DFT results

[PET-OMAD-S (machine-learned potential)] CGe₃Pb₆ in R3m, no. 160: C44 = 6.83 GPa, Hill-averaged Poisson ratio = 0.401, aggregate compressional wave velocity VP = 2.524 km s⁻¹, transverse acoustic velocity vT in polycrystalline form = 1.028 km s⁻¹, elastic-constant Debye temperature TD = 110.7 K
[PET-OMAD-S (machine-learned potential)] Sc₃In₃GaN₇ (scandium indium gallium nitride) in R3m, no. 160: C44 = 91.74 GPa, Hill-averaged Poisson ratio = 0.269, aggregate compressional wave velocity VP = 7.019 km s⁻¹, transverse acoustic velocity vT in polycrystalline form = 3.943 km s⁻¹, elastic-constant Debye temperature TD = 578.5 K